- monoclinic V₂TaHfC₄ (C2/m): OFR2 N(E) within ~0.2 eV of EF 0.446 states/eV per atom
- monoclinic Al₄BaO₇ (C2/c), +1.2% uniaxial strain along [001]: HSE lattice constant a 13.20 angstrom, lattice parameter b 9.215 angstrom, c 5.685 angstrom, crystal density 3.554 g cm⁻³, mean distance to the closest neighbouring atom 1.825 angstrom, shortest Al nearest-neighbour distance 1.722 angstrom